Simulation summary

Compound	System	Functional	Remark	log10 of the per-bond transition state theory rate in s⁻¹ at 80 °C in pure H2O	log10 of the per-bond transition state theory rate in s⁻¹ at 160 °C in pure H2O
Si-O bond-breaking step in wet etching of SiO2 (modeled by the Si(OH)3-OSiH3 cluster) by liquid water	1 further explicit water, in pure water, associative path	ωB97M-V/C-PCM//B3LYP-D4	this method missed its lab check; the change with temperature is unreliable	-5.9	-4.1